wurtzite AlN, magnesium–oxygen complex (Mg_Al–O_N), charge +1, spin 1/2, about Cs symmetry, nucleus: N with 4 Al at 1.89 to 1.90 Å, 2.92 Å from the atom with the most spin, mean of 2 alike / hybrid DFT (HSE06) / isotropic ¹⁴N hyperfine coupling a: 2.25 MHz / axial ¹⁴N hyperfine coupling b (A∥ = a + 2b): 3.32 MHz / quadrupole coupling eQVzz/h of ¹⁴N: 0.44 MHz / field-gradient asymmetry η: 0.13 / net spin on the atom (in its Voronoi cell): 0.059 electrons / net s spin on the atom (in its PAW sphere): 0.002 electrons
alpha-GaN, boron–iron complex (B_Ga–Fe_Ga), charge -1, spin 2, about C1 symmetry, nucleus: N with 3 Ga at 1.91 Å and 1 Fe at 2.06 Å, 2.06 Å from the atom with the most spin / r²SCAN on HSE06 geometries (remark: in a test radical the isotropic part was over 25% off the all-electron value) / isotropic ¹⁴N hyperfine coupling a: 4.44 MHz / axial ¹⁴N hyperfine coupling b (A∥ = a + 2b): 0.69 MHz